Simulation summary

We ran DFT-PBEsol on C1 Si7 (Cm) and found that its length of lattice vector a is 12.13 Å, its unit cell dimension b is 3.628 Å, its c is 6.343 Å, its mass density is 2.521 g cm⁻³, its mean NN distance is 2.129 Å and its cell angle beta (conventional cell) is 100.1 degrees.

We ran DFT-PBEsol on ordered Co2Ge0.5Si0.5 (P-6m2) (at a pressure of 6 GPa) and found that its length of lattice vector a is 3.871 Å, its c is 4.837 Å, its mass density is 8.902 g cm⁻³, its mean NN distance is 2.282 Å and its mean first-shell distance ⟨R⟩ for the Co site is 2.473 Å.